{"formula": "Σ5 (210)[001] symmetric tilt CSL boundary in L1₂ Al3Sc with Al substituted by S", "case": "solute on the Al site 3.9 Å away from the interface plane, boundary area of 1.12 nm² per solute atom", "xc": "DFT (r2SCAN)", "remark": "not checked against measurements", "segregation energy relative to a substitutional site in bulk Al3Sc (negative = favorable segregation) [eV]": -0.42}